Computed values

Formula  Symmetry  System  Functional  Result
strontium ruthenium oxide SrRuO₃  Pnma, #62  -  PBEsol+DMFT  largest long-lived d-shell local moment in the paramagnetic state 1.196 μB; largest instantaneous d-shell moment m_inst 1.851 μB; ratio of the quasiparticle effective mass to the band mass 2.533
ScRhGaAl4  P4/mmm  -  PBEsol+DMFT  largest long-lived d-shell local moment in the paramagnetic state 0.027 μB; largest instantaneous d-shell moment m_inst 1.083 μB; ratio of the quasiparticle effective mass to the band mass 1.009
double perovskite Ba2FeMoO6  Fm-3m  -2.4% biaxial strain in the (110) plane  PBEsol+DMFT  largest long-lived d-shell local moment in the paramagnetic state 4.718 μB; largest instantaneous d-shell moment m_inst 4.746 μB
BaTiSe3  Pm-3m  -  PBEsol+DMFT  largest long-lived d-shell local moment in the paramagnetic state 0.046 μB; largest instantaneous d-shell moment m_inst 1.486 μB; ratio of the quasiparticle effective mass to the band mass 1.062